Calculated properties

gaseous GaH(OH)2, name: hydridodihydroxogallium
functional: binary-encounter-Bethe (BEB) theory on G0W0 levels//ωB97X-D3(BJ)
remark: this method missed its lab check
peak electron-impact TICS: 7.41 Å²

corundum (alumina), complex formed by a substitutional Ge impurity at the Al site and an O vacancy (Ge_Al–V_O), net spin 0 μB at charge +3 and 1 μB at charge +2, in a metastable form at charge +2
functional: HISS
remark: one charge is never the lowest (negative U); the pair isn't bound at some charges; this method missed its lab check
ε(3+/2+) − Ev: 3.56 eV
Ec − ε(3+/2+): 5.89 eV

hydroxylated (010) surface of β-Ga2O3 with OH densities of 5.8 nm⁻² (terminal) and 5.8 nm⁻² (bridging), surface O atom (bonded to H and Ga, and to Sn of the adsorbate; donating an H bond to O; 0.5 Å below the adsorbate-free surface's top heavy atom) beside the adsorbed product of the step O-Sn(NMe2)3* + H2O → O-Sn(NMe2)2(OH)* + HNMe2 (earlier: Sn(NMe2)4 binds at O-H and loses NMe2 as HNMe2), coverage 0.73 per nm²
functional: PBEsol ΔSCF on r²SCAN+rVV10 geometries
remark: its lab check passed, but had no case like this; the product may have lower forms
O 1s core ionization energy (relative to the vacuum level of the surface with no adsorbate, calibrated using one experimental peak): 536.73 eV
ΔBE(O 1s) vs. the substrate peak: 0.96 eV

reaction TiCpCl3* → TiCpCl2* + Cl* on Si-terminated C54-TiSi2(111) precovered with 3.7 N(CH3)2 per nm², 1.36 nm² cell
functional: harmonic transition-state theory on RPBE//rev-vdW-DF2
remark: the layer rearranges into a higher form than its reference, and a lower one may exist; may be too fast, as any rise to the separated fragments isn't counted
common logarithm of the reaction probability per surface collision from the gas phase at 300 °C, layer blocking not included: -17.9